Calculated properties

FrCrSe2 in R3m, (11-20) surface, 3.9 Å film by r2SCAN+SOC => net magnetization 0.75 μB per atom
elpasolite-type K₂LiFeF₆ in Fm3̄m, #225, neutral missing potassium atom, 30-atom cell, chemical potentials of the pure elements by PBEsol => defect formation energy 4.95 eV
rhombohedral Cd₂Zn₅S₅Se₂ in R3m, #160 by vdW-DF3-opt2 => ΔEf -0.76 eV atom⁻¹
Fe2Pt2Ni3 in C2/m, (100) surface, 12.2 Å film by PBEsol => E_surf 2.60 J/m²
tetragonal Ba₄Ir₃RhSb₄F₄ in I4̄2m, #121 by r2SCAN => mass per unit volume 8.210 g/cm³, average distance from each atom to its closest neighbor 2.629 angstrom, unit-cell parameter a 6.133 angstrom, unit-cell edge length c 19.27 angstrom, Rh–neighbour distance averaged over the 4 closest atoms 2.614 angstrom, Ir–neighbour distance averaged over the 4 closest atoms 2.617 angstrom
orthorhombic lithium metasilicate (1 1 0) in Cmc2₁, #36, t_film = 9.3 Å by revTPSS => E_vac − E_CBM 1.19 eV
CuInSn, (101) film, about 11 Å thick ({111} on the underlying cubic axes) by HSE06 => work function Φ 4.22 eV
tetragonal UPS in P4/nmm, #129 by PBEsol => unit-cell parameter a 3.713 angstrom, unit-cell edge length c 7.756 angstrom; vs experimental value: a = 3.813, c = 7.981 Å (ZrSiS type)